Simulation summary

the gas-phase dissociation Cr(CO)4(PH3)⁺ → Cr(CO)4 + PH3⁺ was studied in ωB97M-V//ωB97X-D3(BJ) (remark: not checked against measurements; far from the other functionals; the double hybrid and the other functionals disagree; a ground state's spin is unsure), where its ΔE_diss(0 K) equals 4.39 eV. Within ωB97M-V//ωB97X-D3(BJ), the gas-phase dissociation GeMe3(NiPr2)⁺ → GeMe3 + NiPr2⁺ (rearranged) (remark: not checked against measurements) is found to have a ΔE_diss(0 K) of 0.77 eV. Within ωB97M-V//ωB97X-D3(BJ), the gas-phase dissociation Y(NEtMe)2(OH)⁻ → Y(NEtMe)(OH)⁻ + NEtMe (remark: not checked against measurements) is found to have a ΔE_diss(0 K) of 3.06 eV. the gas-phase dissociation GeF(hmds)⁻ → GeF⁻ + hmds (hmds: bis(trimethylsilyl)amido) was studied in ωB97M-V//ωB97X-D3(BJ) (remark: not checked against measurements), where its ΔE_diss(0 K) equals 3.78 eV. the gas-phase dissociation LaCp2(SiH3)⁺ (rearranged) → LaCp(SiH3)⁺ (rearranged) + Cp was studied in ωB97M-V//ωB97X-D3(BJ) (remark: not checked against measurements), where its ΔE_diss(0 K) equals 2.54 eV. the gas-phase dissociation Y(NH2)(OEt)2⁺ → Y(NH2)(OEt) + OEt⁺ (rearranged) was studied in ωB97M-V//ωB97X-D3(BJ) (remark: not checked against measurements), where its ΔE_diss(0 K) equals 3.12 eV. Within ωB97M-V//ωB97X-D3(BJ), the gas-phase dissociation PtCpMe3⁺ → PtCpMe2 + CH3⁺ (remark: not checked against measurements) is found to have a ΔE_diss(0 K) of 4.22 eV. the gas-phase dissociation Ti(MeCp)H3⁺ (rearranged) → TiH3⁺ (rearranged) + MeCp was studied in ωB97M-V//ωB97X-D3(BJ) (remark: not checked against measurements; unsure, as CCSD(T) disagrees), where its ΔE_diss(0 K) equals 3.27 eV.